[r²SCAN+rVV10] AsSe2 (space group P-1): cell volume per atom = 26.2 Å3/atom
[diffusion Monte Carlo on cohesion (with LDA's fixed nodes)] MgTeO4 (space group No. 14): diffusion Monte Carlo cohesive energy = 4.10 eV per atom
[r2SCAN meta-GGA] Nb5N2 (space group No. 20): E_form = -0.86 eV per atom
[r2SCAN meta-GGA] Tl2Ba2GeSe5 (space group No. 71): density ρ = 5.95 g cm⁻³, signed distance to the hull of all other phases (positive above) = 213 meV atom⁻¹, energy of cohesion = 3.52 eV per atom, electronic DOS g(E_F) = 0.10 per eV per atom
[r2SCAN meta-GGA] Ti2Zn3Sn (space group No. 26): computed E_gap = 0.00 eV
[r2SCAN meta-GGA] Sr3MnGe4As2 (space group No. 164): E_form = -0.66 eV per atom
[r2SCAN meta-GGA] TbTiVN4 (space group Pnma): E_form = -1.34 eV per atom
[r2SCAN meta-GGA] Bi3HfIr4O14(11-20) slab (space group No. 166): γ_surf = 1.30 J m⁻²
[HSE06 fit to orders] Ni2FeSbO6 (space group R3), transition: Curie: Curie temperature T_C in the mean-field approximation (energy-mapping method, HSE06) = 233 K, HSE06 Weiss constant from a fit to ordered spin states = -118 K, magnon bandwidth from HSE06 energy mapping = 59 meV, magnon stiffness by total-energy mapping with HSE06 = 111 meV Å²
[r²SCAN+rVV10] YCr2As3 (space group I4/mmm) (remark: the magnetic order is undecided): largest atom-resolved magnetic moment = 3.07 μ_B, magnetic polarization J = 0.49 T, spin polarization ratio at the Fermi energy (absolute value) = 34 %, E(lowest non-FM order) − E(FM) = 4 meV per magnetic atom
[r²SCAN+U] Cr3O4 (space group No. 141): modulus of rigidity (G) = 72 GPa, modulus of elasticity = 190 GPa
[r²SCAN+rVV10] ScTi3Se6S2 (space group No. 164): E_form = -1.38 eV per atom